r²SCAN gives tetragonal Sc₂Rh₅B₂As (P4/mbm) an average QTAIM charge of Sc of 1.65 e, an average QTAIM charge of Rh of -0.56 e, an average QTAIM charge of B of -0.17 e and an average QTAIM charge of As of -0.19 e.

r2SCAN+rVV10 predicts that triclinic RbMnP₂Se₇ (P1) has an average QTAIM charge of Rb of 0.84 e, an average QTAIM charge of Mn of 1.19 e, an average QTAIM charge of P of 0.52 e and an average QTAIM charge of Se of -0.44 e.

r²SCAN gives YPd2Ge (Pnma) an average QTAIM charge of Y of 1.77 e, an average QTAIM charge of Pd of -0.79 e and an average QTAIM charge of Ge of -0.19 e.

r²SCAN predicts that MgHf3In4 (Pmna) has an average QTAIM charge of Mg of 1.47 e, an average QTAIM charge of Hf of 0.78 e and an average QTAIM charge of In of -0.95 e.